At the r2SCAN+rVV10 shifted to the HSE06 gap level, EuICl (space group Pnma) shows a refractive index n (λ → ∞) of 2.00, a high-frequency dielectric constant of 3.99, a real part of the complex refractive index at 589 nm of 2.05, a double refraction at long wavelengths of 0.030, a birefringence (λ = 589 nm) of 0.035 and an Abbe no. of 25.
At the r2SCAN shifted to the HSE06 gap level, Rb2GdTmO4 (space group P-3m1) shows a refractive index n (λ → ∞) of 1.84, a high-frequency dielectric constant of 3.40, a real part of the complex refractive index at 589 nm of 1.87, a double refraction at long wavelengths of 0.061, a birefringence (λ = 589 nm) of 0.064 and an Abbe no. of 42.
At the r2SCAN shifted to the HSE06 gap level, Tl2HfF6 (space group P-3m1) shows a refractive index n (λ → ∞) of 1.74, a high-frequency dielectric constant of 3.01, a real part of the complex refractive index at 589 nm of 1.76, a double refraction at long wavelengths of 0.029, a birefringence (λ = 589 nm) of 0.032 and an Abbe no. of 40.
According to r2SCAN shifted to the HSE06 gap, Nd2ONCl (space group P3m1) has a refractive index n (λ → ∞) of 2.16, a high-frequency dielectric constant of 4.66, a real part of the complex refractive index at 589 nm of 2.23, a double refraction at long wavelengths of 0.025, a birefringence (λ = 589 nm) of 0.032 and an Abbe no. of 22.
At the r2SCAN+rVV10 shifted to the HSE06 gap level, C4H6N2O3 (space group P2_12_12_1) shows a refractive index n (λ → ∞) of 1.64, a high-frequency dielectric constant of 2.70, a real part of the complex refractive index at 589 nm of 1.67, a double refraction at long wavelengths of 0.218, a birefringence (λ = 589 nm) of 0.240 and an Abbe no. of 39.
At the r2SCAN shifted to the HSE06 gap level, CsPuTaO6 (space group Imma) shows a refractive index n (λ → ∞) of 2.13, a high-frequency dielectric constant of 4.55, a real part of the complex refractive index at 589 nm of 2.24, a double refraction at long wavelengths of 0.028, a birefringence (λ = 589 nm) of 0.053 and a lowest photon energy with direct absorption coefficient α_dir ≥ 1 μm⁻¹ of 2.64 eV.
At the r2SCAN shifted to the HSE06 gap level, columbite titanium(IV) oxide shows a refractive index n (λ → ∞) of 2.41, a high-frequency dielectric constant of 5.81, a real part of the complex refractive index at 589 nm of 2.51, a double refraction at long wavelengths of 0.171, a birefringence (λ = 589 nm) of 0.204 and an Abbe no. of 19. Experiment gives TiO2 (phase not stated) a refractive index of 2.58. Experiment gives TiO2 (rutile, P42/mnm) an electronic permittivity of 7.3 (square of refractive index) and a size of the birefringence of 0.279 (single crystal, at 650 nm).
At the r2SCAN+rVV10 shifted to the HSE06 gap level, CaSn2S5 (space group P-1) shows a refractive index n (λ → ∞) of 2.62, a high-frequency dielectric constant of 6.84, a real part of the complex refractive index at 589 nm of 2.94, a double refraction at long wavelengths of 0.140, a birefringence (λ = 589 nm) of 0.167 and a lowest photon energy with direct absorption coefficient α_dir ≥ 1 μm⁻¹ of 1.80 eV.
According to r2SCAN+U shifted to the HSE06 gap, Rb2KCrF6 (space group I4/m) has a refractive index n (λ → ∞) of 1.46, a high-frequency dielectric constant of 2.14, a real part of the complex refractive index at 589 nm of 1.47, a double refraction at long wavelengths of 0.001, a birefringence (λ = 589 nm) of 0.001 and an Abbe no. of 88.
At the r2SCAN+rVV10 shifted to the HSE06 gap level, C16H14N2S3 (space group P-1) shows a refractive index n (λ → ∞) of 1.87, a high-frequency dielectric constant of 3.48, a real part of the complex refractive index at 589 nm of 1.92, a double refraction at long wavelengths of 0.191, a birefringence (λ = 589 nm) of 0.223 and an Abbe no. of 20.
At the r2SCAN+rVV10 shifted to the HSE06 gap level, Sr5P3F (space group P6_3/mcm) shows a refractive index n (λ → ∞) of 2.65, a high-frequency dielectric constant of 7.02, a real part of the complex refractive index at 589 nm of 3.05, a double refraction at long wavelengths of 0.045, a birefringence (λ = 589 nm) of 0.018 and a lowest photon energy with direct absorption coefficient α_dir ≥ 1 μm⁻¹ of 1.66 eV.
At the r2SCAN+rVV10 shifted to the HSE06 gap level, C12H30N2O7 (space group R3) shows a refractive index n (λ → ∞) of 1.58, a high-frequency dielectric constant of 2.50, a real part of the complex refractive index at 589 nm of 1.59, a double refraction at long wavelengths of 0.023, a birefringence (λ = 589 nm) of 0.024 and an Abbe no. of 70.